{"compound": "K2OsO4", "space_group": "I4/mmm", "method": "DFT (PBE)", "density [g/cm³]": 5.33, "energy above competing phases [meV/atom]": 45, "cohesive energy [eV/atom]": 4.59, "states at Fermi level [per eV per atom]": 0.34}
{"compound": "SrNiAs", "space_group": "P63/mmc", "method": "DFT (r2SCAN)", "largest atomic moment [μB]": 0.20, "magnetisation [T]": 0.04, "size of the spin polarisation at Fermi level [%]": 52, "lead of parallel spins over the best other order [meV per magnetic atom]": 4}
{"compound": "Mn2CoAsN", "space_group": "I4/mcm", "method": "DFT (r2SCAN)", "net moment [μB per atom]": 0.00}
{"compound": "Co(OH)3·H2O", "space_group": "P21", "method": "r2SCAN+U+rVV10", "net moment [μB per atom]": 0.00}
{"compound": "BaGe2As2", "space_group": "P42mc", "method": "DFT (r2SCAN)", "calculated band gap [eV]": 0.43}
{"compound": "YPtIn", "space_group": "P-62m", "system": "compare: mixture", "method": "RPBE against the same mixture", "energy in RPBE above the mixture of its competing phases [meV per atom]": -63}
{"compound": "anhydrite (CaSO4)", "method": "r2SCAN0", "calculated band gap [eV]": 9.41}
{"compound": "zircon-type ThGeO4", "method": "DD-r2SCANH with spin-orbit coupling", "calculated band gap [eV]": 7.04}